Calculated properties

Co<sub>2</sub>Ni<sub>2</sub>SiGe<sub>3</sub> (Pm, no. 6), ε_[010] = -1%, uniaxial by PBEsol → D(E) averaged from about 0.2 eV below to about 0.2 eV above E<sub>F</sub> 0.390 states/eV per atom, energy difference ΔE with respect to the unstrained lattice 0.169 meV per atom, σ (uniaxial, tension positive) -0.476 GPa
BaSrIrO<sub>4</sub> (I4mm, no. 107), +1.2% (001) biaxial strain by PBEsol → D(E) averaged from about 0.2 eV below to about 0.2 eV above E<sub>F</sub> 0.546 states/eV per atom, energy difference ΔE with respect to the unstrained lattice 4.017 meV per atom, ⟨σ<sub>∥</sub>⟩ (tension positive) 3.730 GPa
Zr<sub>3</sub>NbC<sub>4</sub> (R-3m, no. 166), +1% (0001) biaxial strain by LDA → D(E) averaged from about 0.2 eV below to about 0.2 eV above E<sub>F</sub> 0.279 states/eV per atom
Si<sub>5</sub>C<sub>4</sub>Ge (Imm2, no. 44) by PBEsol → D(E) averaged from about 0.2 eV below to about 0.2 eV above E<sub>F</sub> 0.097 states/eV per atom
Ge<sub>3</sub>S<sub>2</sub>Te<sub>3</sub>Se, two-dimensional (2D) nanosheet by LDA → D(E) averaged from about 0.2 eV below to about 0.2 eV above E<sub>F</sub> 0.472 states/eV per atom
face-centered cubic copper by PBEsol → D(E) averaged from about 0.2 eV below to about 0.2 eV above E<sub>F</sub> 0.297 states/eV per atom, average Fermi velocity 10.95 10⁵ m/s
corundum-type titanium sesquioxide (R-3c, no. 167) by optB86b-vdW (remark: doubtful) → D(E) averaged from about 0.2 eV below to about 0.2 eV above E<sub>F</sub> 0.401 states/eV per atom
TaNbMo<sub>2</sub>P<sub>4</sub> (Imm2, no. 44), -0.8% (100) biaxial strain by PBE → D(E) averaged from about 0.2 eV below to about 0.2 eV above E<sub>F</sub> 0.483 states/eV per atom, energy difference ΔE with respect to the unstrained lattice 2.559 meV per atom, ⟨σ<sub>∥</sub>⟩ (tension positive) -3.217 GPa
W<sub>2</sub>VN<sub>3</sub> (Immm, no. 71), cell parameters taken from Nb<sub>2</sub>VN<sub>3</sub> by revPBE → D(E) averaged from about 0.2 eV below to about 0.2 eV above E<sub>F</sub> 0.692 states/eV per atom, near-E<sub>F</sub> spin polarization 43.97 %, highest spin moment of any atom 1.642 Bohr magnetons
PdNi<sub>3</sub>SiGe<sub>3</sub> (Pm, no. 6) by LDA → D(E) averaged from about 0.2 eV below to about 0.2 eV above E<sub>F</sub> 0.311 states/eV per atom
Ba2Hf2P3F3 (P-6m2) by PBEsol → D(E) averaged from about 0.2 eV below to about 0.2 eV above E<sub>F</sub> 0.284 states/eV per atom
MoReSe<sub>3</sub>Te (P3m1, no. 156), pressurized to 6 GPa by LDA → D(E) averaged from about 0.2 eV below to about 0.2 eV above E<sub>F</sub> 0.584 states/eV per atom, highest spin moment of any atom 0.000 Bohr magnetons